First-principles data

At the r2SCAN+SOC level, a neutral C-site vacancy (V(C)) (next to 6 Nb) in HfNbInC (hafnium niobium indium carbide) (P-3m1, #164) (supercell of 32 atoms) shows a density of states N(E) averaged over approximately EF ± 0.4 eV of 0.463 states/eV per atom.
At the r²SCAN level, P substituting for N (next to 3 Al and 1 Sc) in ScGaAlN3 (P63mc) (1 in 18) shows a substitution energy of 1.70 eV.
At the PET-MAD-S 1.6 (machine-learned potential) level, Li2Pb2S3 (lithium lead sulfide) (C2/m, #12) shows a formation enthalpy of -1.04 eV/atom.
At the PBEsol+DMFT level, FePd2S2 (iron palladium sulfide) (Ibam, #72) shows a maximum PM-phase persistent d-shell moment of 0.407 Bohr magnetons, a maximum equal-time d-shell moment of 1.806 Bohr magnetons and a quasiparticle mass enhancement 1/Z of 1.427.
According to r²SCAN, ordered Sn0.5Ge0.5 (C2/m, #12) has a mean atomic volume of 23.2 A^3/atom.
At the HISS level, MoIrO6 (molybdenum iridium oxide) (P4/mnc, #128) shows a density of states N(E) averaged over approximately EF ± 0.4 eV of 0.343 states/eV per atom.
At the r²SCAN level, Al substituting for Zn in ZnIn3AsTe4 (P1) (1 in 4) (remark: doubtful) shows a substitution energy of 0.67 eV.
At the GGA-PBEsol level, a neutral Rh-on-Co antisite (Rh(Co)) (next to 6 Co, 4 Pt and 2 Rh) in intermetallic RhCo5Pt2 (I4/mmm, #139) (vs. pure elements, 32 atoms/cell) shows a formation enthalpy of 0.10 eV.
At the MS-B86bl level, neutral interstitial Al (Al(i)) in intermetallic Sr4Mg3Al (P4/mmm, #123) (supercell of 32 atoms) shows a density of states N(E) averaged over approximately EF ± 0.4 eV of 0.723 states/eV per atom.
At the optB88-vdW level, Ga replacing Al (Ga(Al)) (next to 9 Al and 3 Cu) in intermetallic CoCuAl4 (P3m1, #156) (1/16 substitution) (remark: doubtful: it includes the strain energy of another functional's geometry) shows a substitution energy of 0.24 eV.
According to MACE-MPA-0 (machine-learned potential), the (110) surface plane of intermetallic NiAu4 (I4/m, #87) (8.9 Å slab) has a surface formation energy of 1.00 J m⁻².
At the HSE level, Ca replacing Y (Ca(Y)) (site 2 of 2) in YPtAs (yttrium platinum arsenide) (P63/mmc, #194) (with 25% calcium) shows a density of states N(E) averaged over approximately EF ± 0.4 eV of 0.184 states/eV per atom.